monoclinic CsMnHP3O10 in C2 was studied in r²SCAN+SOC, where its orbital moment per Mn atom for M ∥ [1 0 0.16] equals -0.005 μB.
the interface between aluminum and AlGaN2(10-10) was studied in r2SCAN, where its interface energy equals -0.03 J m-2.
a hexagonal carbon(0001)/cubic cesium lead fluoride (110) stack was studied in r²SCAN+rVV10 with HSE06 band edges (remark: this method failed a lab check: a barrier's change between two metals on one substrate), where its electron barrier height equals 2.08 eV.
Within r²SCAN+U, a random substitutional alloy of Mn0.5Ni0.5O in Fm-3m is found to have a total spin moment per atom of 0.00 μ_B/atom and a deviation from Vegard's law, (V − V_Vegard)/V_Vegard of -0.1 %.
Within r2SCAN, NaAuSe2 in P21/c is found to have an absolute value of the nuclear quadrupole coupling constant of gold of 273 MHz and a position of the highest-frequency peak in the gold NQR spectrum of 138 MHz.
CsRbEu2Bi2 in P4mm was studied in r²SCAN+SOC, where its Eu orbital moment for magnetization along the a axis equals -0.049 μB.
orthorhombic Cu3VO6 (copper vanadium oxide) in Cmc21 (evaluated at temperature T = 300 K) was studied in r2SCAN, where its grain-interior phonon thermal conductivity parallel to a at 100 nm grain size equals 1.9 W/(m·K), its lattice thermal conductivity along the b axis within a single 100 nm grain equals 0.83 W/(m·K) and its lattice thermal conductivity κL of an individual 100 nm crystallite along the c axis equals 3.2 W/(m·K).
triclinic C30H30HgN4 in P-1 was studied in r²SCAN+rVV10, where its main component Vzz of the EFG tensor at Hg equals -116 ×10²¹ V/m², its electric field gradient asymmetry η at the mercury nucleus equals 0.17, its absolute value of the nuclear quadrupole coupling constant of mercury equals 1087 MHz and its position of the highest-frequency peak in the mercury NQR spectrum equals 546 MHz.
Within r²SCAN+rVV10 with HSE06 band edges, K in an interstitial position (K_{i}) in 2H-moly disulfide in P63/mmc (under the most favorable growth conditions for the defect) is found to have a formation energy (EF = Eg/2) of 2.48 eV.
Within r²SCAN with HSE06 band edges, Al on Pb's site in Na4PbO4 in P-1 (in the growth that favours it most) is found to have a formation energy at the VBM for charge state 0 of 0.68 eV.
Within r²SCAN+rVV10, the 121Sb Mössbauer spectrum of trigonal CaCd2Sb2 (calcium cadmium antimonide) in P-3m1 is found to have a Sb Mössbauer quadrupole coupling constant e²qQ of -0.54 mm/s, a main component Vzz of the EFG tensor at Sb of 1.23 ×10²¹ V/m² and an electric field gradient asymmetry η at the antimony nucleus of 0.00.
Within HSE06, Cu in an interstitial position (Cu_{i}) in a-La–Si–O (18.2 at.% La, 18.2 at.% Si and 63.6 at.% O) (site-averaged) (remark: this method failed its lab check; a learned potential made the glass; the carrier often lies away from the defect) is found to have a (+2/+3) CTL above the VBM of 0.86 eV, a (+2/+3) CTL below the CBM of 4.98 eV, a (+1/+3) CTL above the VBM of 1.40 eV and a (+1/+3) CTL below the CBM of 4.43 eV.
Within r²SCAN+SOC, tetragonal V-Pd-Ga compound VPd14Ga in P4/mmm is found to have a magnetocrystalline anisotropy constant of -0.069 MJ/m³ and an E_MCA of -0.10 meV per magnetic atom.
Within r²SCAN with HSE06 band edges, a Si antisite on the Mg site (SiMg) in orthorhombic Ba4MgSi2N6 in Fddd (under the most favorable growth conditions for the defect) (remark: further charges may be stable) is found to have a formation energy at the VBM for charge state +2 of -0.64 eV.
Within r²SCAN+SOC, L12 Mn3Ir in Pm-3m is found to have a μ_orb of Mn (spins ∥ c) of 0.032 μB, a μ_orb of Ir (spins ∥ c) of 0.029 μB and an Ir orbital moment for magnetization along the a axis of -0.009 μB.
Within r2SCAN, La5Ir2In2 in Cmce is found to have a main component Vzz of the EFG tensor at Ir of -37.0 ×10²¹ V/m², an electric field gradient asymmetry η at the iridium nucleus of 0.54, an absolute value of the nuclear quadrupole coupling constant of iridium of 730 MHz and a position of the highest-frequency peak in the iridium NQR spectrum of 382 MHz.
Within r2SCAN, monoclinic Ba-Ca-Pd compound Ba2Ca3Pd2 in C2/m is found to have a magnetization M of 0.00 μ_B/atom.
Within r2SCAN, monoclinic Ca2CuAuN (calcium copper gold nitride) in P21/m is found to have an absolute value of the nuclear quadrupole coupling constant of gold of 419 MHz and a position of the highest-frequency peak in the gold NQR spectrum of 217 MHz.
Within r2SCAN, tetragonal Sr-Pt-Al compound Sr2PtAl7 in P-4m2 is found to have a main component Vzz of the EFG tensor at Pt of -10.4 ×10²¹ V/m² and an electric field gradient asymmetry η at the platinum nucleus of 0.00.
A Bi antisite on the In site (BiIn) in perovskite bismuth indate in Pna21 was studied in r²SCAN with HSE06 band edges (remark: further charges may be stable), where its classical barrier for electron capture by multiphonon emission at a center of charge +2 equals 0.61 eV.
hexagonal Sr2CuAuAs2 (strontium copper gold arsenide) in P-6m2 was studied in r2SCAN, where its main component Vzz of the EFG tensor at Au equals 52.8 ×10²¹ V/m², its electric field gradient asymmetry η at the gold nucleus equals 0.00, its absolute value of the nuclear quadrupole coupling constant of gold equals 698 MHz and its position of the highest-frequency peak in the gold NQR spectrum equals 349 MHz.
tetragonal Li-Hg-In compound Li2Hg2In in P4/mbm was studied in r2SCAN, where its absolute value of the nuclear quadrupole coupling constant of mercury equals 101 MHz and its position of the highest-frequency peak in the mercury NQR spectrum equals 55.4 MHz.
tetragonal La-Cu-Au compound LaCu2Au4 in I4/mmm was studied in r2SCAN, where its absolute value of the nuclear quadrupole coupling constant of gold equals 250 MHz and its position of the highest-frequency peak in the gold NQR spectrum equals 127 MHz.
Within r²SCAN+rVV10 with HSE06 band edges, orthorhombic lead zirconate (001) grown on orthorhombic iron diselenide (101) is found to have a valence band offset (PbZrO3 relative to FeSe2) of -0.25 eV and a conduction band offset (PbZrO3 relative to FeSe2) of 1.65 eV.